* alpha-Al2O3 [R-3c], C_Al-Y_Al, charge +2, spin 1/2, about C1 symmetry, nucleus: Al with 6 O at 1.82 to 2.00 Å, 1.82 Å from the atom with the most spin: r²SCAN on HSE06 geometries (remark: the isotropic part lacks core polarization) ²⁷Al isotropic hyperfine coupling constant -25.1 MHz, ²⁷Al anisotropic hyperfine constant b (A∥ = a + 2b) 1.42 MHz
* 2H-AlN, Y_Al-H_i, charge 0, spin 1/2, about Cs symmetry, nucleus: Al with 4 N at 1.88 to 1.89 Å, 3.9 Å from the atom with the most spin, mean of 2 alike: PBEsol on HSE06 geometries (remark: this charge is never the stable one; the isotropic part lacks core polarization) ²⁷Al isotropic hyperfine coupling constant 32.3 MHz, ²⁷Al anisotropic hyperfine constant b (A∥ = a + 2b) 3.40 MHz